First-principles data

IrTa7Nb7ReO40 (P1), (001) surface / DFT-r2SCAN / specific surface energy 0.86 J/m²
ordered Cs0.5K0.5Al3O2N2(110) surface (I-42d, #122) / r²SCAN+rVV10 / specific surface energy 1.88 J/m²